First-principles data

[r²SCAN+U] NiWO4 (nickel tungsten oxide) [P2/c]: E(lowest collinear) − E(spin spiral) = 0.0 meV per magnetic atom, relative reduction in the energy cost of a spin twist due to competing magnetic couplings = 5 %, spin-spiral turn angle between the closest neighbors that turn, measured from collinear alignment = 0.00 deg, magnitude of the spin-spiral wave vector q = 0 ° per nm